Computed values

Within r2SCANh, HfV2O6 [Pbcn] (remark: the magnetic order is undecided) is found to have a net spin moment of 0.22 Bohr magnetons per atom.